Calculated properties

NaCdP (F-43m) by LC-ωPBE => theoretical bandgap 5.43 eV
Ba2Pt2In (C2/c) by HSE06 => theoretical bandgap 0.00 eV
Mg$_{4}$AgIn$_{5}$, film, in (110) orientation,, approximately 9 Å thick, with Cd on the outermost In sites by HISS => theoretical bandgap 0.00 eV
orthorhombic ScSeCl (No. 59), 2D sheet, number of layers: 1 by HSE06+D3 => theoretical bandgap 2.44 eV
orthorhombic BaAg$_{2}$SiSe$_{2}$Te$_{2}$ (No. 42), (110) surface plane, 10.9 Å thick by HSE06 => theoretical bandgap 2.04 eV
LiHg2GaTe4 (I-42m) by HSE06 => theoretical bandgap 1.20 eV
trigonal NaCaInF$_{6}$ (No. 143) by evGW@r2SCAN => theoretical bandgap 9.29 eV
monoclinic Ag$_{3}$Al (No. 12), (100) surface plane, 8.0 Å thick by HSE06 => theoretical bandgap 0.00 eV